Crystal  Symmetry  Case  Functional  Ionization energy [eV]
NaCl-type radium oxide  -  (110) face, 10.0-Å-thick slab  SCAN+rVV10  2.52
Lu2ZrO5  Cmcm, #63  (110) face, 7.6-Å-thick slab  HISS+SOC  7.22
In3AlN3P  P3m1, #156  (11-20) face, 3.5-Å-thick slab  HSE  5.91
Li2O  P42/mnm  (001) surface, 18.4 Å film  HSE  5.84
KBiSe2  R3m, #160  (11-20) face, 6.3-Å-thick slab  PBEsol+D3(BJ)  4.30
Sn5HgSe6  C2/m, #12  (010) face, 12.5-Å-thick slab  optPBE-vdW  4.58
Na3LaCl6  R-3, #148  (11-20) face, 10.5-Å-thick slab  mBEEF  7.39
CaHfV2O8  I-4m2, #119  (100) face, 7.0-Å-thick slab  PBEsol+U  7.33
YAuO  P4/nmm, #129  (100) face, 9.5-Å-thick slab  SG4  3.64
magnesium tungstate  C2/c, #15  ultrathin sheet, 2-layer slab  vdW-DF-cx  8.28
Cs2RbGaF6  Fm-3m, #225  (110) face, 9.7-Å-thick slab  GGA-PBEsol  7.09
Ra2GeO4  I4/mmm, #139  (001) face, 13.3-Å-thick slab  GGA-PBEsol  2.90